At the r²SCAN level, Na3O2Tl (Pnma, orthorhombic) shows a crystal density of 4.97 g/cm³, a ΔE vs. competing phases of -31 meV/atom and a cohesive energy per atom of 3.08 eV/atom.

According to r²SCAN, Cu5Pd7Y (Imm2, orthorhombic) has a crystal density of 10.10 g/cm³, a ΔE vs. competing phases of 14 meV/atom, a cohesive energy per atom of 4.36 eV/atom and a DOS(EF) of 0.27 per eV per atom.

According to r2SCAN+rVV10, O8SrTe3 (P42/m, tetragonal) has a crystal density of 6.32 g/cm³, a ΔE vs. competing phases of -44 meV/atom and a cohesive energy per atom of 4.29 eV/atom.

At the r²SCAN level, Al2Cu2STe3 (C2, monoclinic) shows a crystal density of 4.99 g/cm³, a ΔE vs. competing phases of 35 meV/atom and a cohesive energy per atom of 3.62 eV/atom.

According to r²SCAN, gadolinium(III) telluride (Pnma, orthorhombic) has a crystal density of 7.39 g/cm³, a ΔE vs. competing phases of 24 meV/atom and a cohesive energy per atom of 4.61 eV/atom. As measured, it has a density of 7.7 g/cm³ (orthorhombic, 298 K).

According to r²SCAN, NbNi6Zr (P-6m2, hexagonal) has a crystal density of 8.98 g/cm³, a ΔE vs. competing phases of 13 meV/atom, a cohesive energy per atom of 5.35 eV/atom and a DOS(EF) of 0.54 per eV per atom.

At the r2SCAN+U level, CrO8STi (P3, trigonal) shows a crystal density of 2.90 g/cm³ and a ΔE vs. competing phases of 35 meV/atom.

According to r2SCAN+U, BaCoO5Sm2 (Imm2, orthorhombic) has a crystal density of 7.32 g/cm³ and a ΔE vs. competing phases of -31 meV/atom.

At the r2SCAN+rVV10 level, Ti3Pt (Pm-3n) shows a crystal density of 8.90 g/cm³, a ΔE vs. competing phases of -116 meV/atom, a cohesive energy per atom of 5.91 eV/atom and a DOS(EF) of 0.71 per eV per atom.

At the r2SCAN+rVV10 level, Ga4TeSe3 (Cm) shows a crystal density of 5.12 g/cm³, a ΔE vs. competing phases of 13 meV/atom and a cohesive energy per atom of 3.44 eV/atom.

At the r2SCAN+rVV10 level, Cd3ZnS4 (I-42m) shows a crystal density of 4.70 g/cm³, a ΔE vs. competing phases of 8 meV/atom and a cohesive energy per atom of 3.07 eV/atom.

At the r²SCAN level, CaGa4O7 (C2/c, monoclinic) shows a crystal density of 4.41 g/cm³, a ΔE vs. competing phases of -2 meV/atom and a cohesive energy per atom of 5.08 eV/atom.

According to r²SCAN, MgO32Si16 (P2/m, monoclinic) has a crystal density of 1.98 g/cm³, a ΔE vs. competing phases of 87 meV/atom and a cohesive energy per atom of 6.32 eV/atom.

At the r²SCAN level, clinopyroxene Ge2NaO6V shows a crystal density of 4.53 g/cm³, a ΔE vs. competing phases of -3 meV/atom and a cohesive energy per atom of 5.15 eV/atom.

According to r²SCAN, stannite-type copper zinc germanium sulfide has a crystal density of 4.41 g/cm³, a ΔE vs. competing phases of -1 meV/atom and a cohesive energy per atom of 3.68 eV/atom. Experiment gives it a density of 4.354 g/cm³ (stannite, 300 K, X-ray).

According to r²SCAN, sodium tetratellurite (P-1, triclinic) has a crystal density of 4.96 g/cm³, a ΔE vs. competing phases of -12 meV/atom and a cohesive energy per atom of 3.76 eV/atom.